Computed values

According to r²SCAN, the (02-21) face of CuTaO3 (#167) has a γ_surf of 0.88 J m-2.

At the RPBE level, the (110) face of B2 CoGa (#221) (slab: large) shows a ΔE_H (RPBE) of -0.29 eV, a ΔE_Cl (RPBE) of -0.62 eV and a RPBE adsorption energy difference E_ads(H) − E_ads(Cl) of 0.33 eV.

According to r2SCAN+rVV10, Rh2As (Fm-3m) has a net magnetic moment μ of 0.00 μB/atom.

At the r²SCAN level, the (10-11) surface of Cu7Si6O18 (R3) shows a γ_surf of 0.66 J m-2.

At the r²SCAN level, Hf3TaO6 (#35) shows a net magnetic moment μ of 0.00 μB/atom.

At the r²SCAN level, Zn3CoSe4 (#115) shows a largest local moment of 2.31 μ_B, a saturation magnetic polarisation J_s of 0.00 T and an E(lowest non-FM order) − E(FM) of -110 meV per magnetic atom.

At the r²SCAN level, Pt2AlSi (#31) shows a computed band gap of 0.00 eV.

At the HSE level, AcBiAl2O6 (#26) shows a net magnetic moment μ of 0.00 μB/atom.